Simulation summary

Calculations on an O atom (bonded to 1 In, 1 Ga and 1 Zn; 3.92 Å from the defect) at interstitial H (charge -1; as H on metal; nearest metals Ga at 1.6 Å, Zn at 2.0 Å, Ga at 2.6 Å, Zn at 3.1 Å and In at 3.2 Å) in low-density amorphous InGaZnO<sub>4</sub> (5.53 g/cm³) with HSE06 on r²SCAN geometries (remark: such values missed their lab check; a learned potential made the glass; usually not the lowest form at this charge) yield a quadrupole coupling C_Q of ¹⁷O of 5.07 MHz.